{"compound": "VKBr6", "space_group": "I-4", "method": "hybrid DFT (HSE06)", "computed smallest direct band-gap energy E_g,dir [eV]": 1.23}